DFT results

Crystal & Case & Functional & Remark & Energy of the +1/-1 transition level relative to the valence-band edge of Al$_{0.25}$Ga$_{0.75}$N [eV] & (+1/-1) charge transition level below the CBM of Al$_{0.25}$Ga$_{0.75}$N [eV] & Thermodynamic transition level ε(+1/-1) relative to the valence band maximum of amorphous SiO$_{2}$ [eV] & E$_{C}$ − E$_{t}$ (+1/-1, a-SiO$_{2}$) [eV] \\
\hline
Ga on Si's site near the interface of SiO2 on the polar faces of Al0.25Ga0.75N & 5.8 Å into the amorphous SiO2 from interface 2, the N face, (000-1), of Al0.25Ga0.75N against SiO2, at a site bonded to 4 O & HSE06 & one site in one model; includes a wider rearrangement of the stack; involves a charge at which the stack's own anions bond to each other; this method missed its lab check & 0.81 & 2.91 & 1.64 & 5.83 \\